Fe5GaGe2 (P2/c) by r2SCAN (remark: the magnetic order is undecided) => magnetic moment per atom 0.00 Bohr magnetons per atom
SrAlH5 (Pbcm), (111) surface plane by r2SCAN => surface energy σ 0.37 J/m^2
Li4Al3Cr3Sb2O16 (Cm), (110) surface by r2SCAN+U (remark: may be polar) => surface energy σ 1.96 J/m^2
Y3SiTe2 (Immm), (010) surface plane by r2SCAN+rVV10 => surface energy σ 0.70 J/m^2
Cu2HgSe2S (Cmc21), (110) surface plane by r2SCAN => workfunction 5.67 eV
chalcopyrite cadmium silicon arsenide by HSE06+D3 => theoretical bandgap energy 1.69 eV; vs lab value: band gap 1.6 eV
wurtzite gallium(III) arsenide (P63mc) by the RPA on a second structure type (on r2SCAN's orbitals) => RPA relative energy of the rock-salt structure 395 meV/atom
boron nitride (BN) (P63/mmc) by HSE06 => theoretical bandgap energy 5.62 eV; vs lab value: band gap 6.0 eV (hexagonal)
Mg2ZnS3 (Cc) by TASK => theoretical difference between the minimum direct gap and the fundamental gap with the TASK functional 0.00 eV
Nd2Al3Si (Pmm2), (110) surface by r2SCAN => workfunction 3.83 eV
Zn2TeO5 (C2/c) by r2SCAN => theoretical smallest direct band-gap energy Eg,dir 2.01 eV
Th2C (R-3m), no spin by r2SCAN => shear modulus 26.4 GPa, modulus of elasticity in tension 69.2 GPa
LiNiSnO4 (Imma) by r2SCAN+U => volume per atom 11.0 Å3/atom
strontium hexagallate (SrGa12O19) (P63mc) by r2SCAN => magnetic moment per atom 0.00 Bohr magnetons per atom
NiAs-type FeSb (P63/mmc) by r2SCAN => magnetic moment per atom 0.00 Bohr magnetons per atom
W2Al (I4/mmm) by r2SCAN => D_calc 14.05 g/cc, energy above the lowest-energy combination of other phases 117 meV/atom, crystal binding energy relative to isolated atoms 6.49 eV atom⁻¹, total density of states (TDOS) at EF 0.74 per eV per atom
Zr2Al3 (Fdd2), (001) surface plane by r2SCAN => surface energy σ 2.06 J/m^2
YCu3Cr4O12 (Im-3) by r2SCAN+U => E_f -1.98 eV atom⁻¹
Ti3Mn (Fm-3m) by r2SCAN => D_calc 4.99 g/cc, energy above the lowest-energy combination of other phases -2 meV/atom, crystal binding energy relative to isolated atoms 4.38 eV atom⁻¹, total density of states (TDOS) at EF 0.93 per eV per atom
Zr6C3O2 (C2/m) by r2SCAN => D_calc 6.74 g/cc, energy above the lowest-energy combination of other phases -25 meV/atom, crystal binding energy relative to isolated atoms 7.38 eV atom⁻¹, total density of states (TDOS) at EF 0.27 per eV per atom
Pb2Ti4O9F2 (C2/m) by r2SCAN+rVV10 => volume per atom 12.3 Å3/atom
D022 TaAl3 (I4/mmm) by the RPA on the bulk modulus (on r2SCAN's orbitals) => bulk modulus in the random-phase approximation 132 GPa
CaGeN (C2/m) by r2SCAN => theoretical bandgap energy 0.07 eV
manganosite (manganese monoxide) by r2SCAN+U => D_calc 5.38 g/cc, energy above the lowest-energy combination of other phases -60 meV/atom; vs lab value: density 5.4 g/cm³ (given as specific gravity)
orthorhombic beryllium silicon nitride by diffusion Monte Carlo on cohesion (with LDA's fixed nodes) => atomisation energy per atom calculated with diffusion QMC 5.90 eV atom⁻¹
ordered Cd0.8Zn0.2Se (R3m), (11-23) surface plane by r2SCAN+rVV10 => surface energy σ 0.55 J/m^2
Co5Al4Ge (P4/mmm) by r2SCAN => D_calc 6.86 g/cc, energy above the lowest-energy combination of other phases 37 meV/atom, crystal binding energy relative to isolated atoms 4.60 eV atom⁻¹, total density of states (TDOS) at EF 0.26 per eV per atom
GaNb2VO8 (P21212) by HSE06 => theoretical smallest direct band-gap energy Eg,dir 2.57 eV
TbCrB4 (Pbam) by r2SCAN => shear modulus 211 GPa, modulus of elasticity in tension 472 GPa
double perovskite Ba2CuOsO6, (112) surface plane by r2SCAN => surface energy σ 0.67 J/m^2
BaSrDyBiO6 (F-43m) by HSE06 (remark: 4f levels left out) => theoretical bandgap energy 3.85 eV
MnFeSiO4 (Pnma) by r2SCAN+U => E_f -2.37 eV atom⁻¹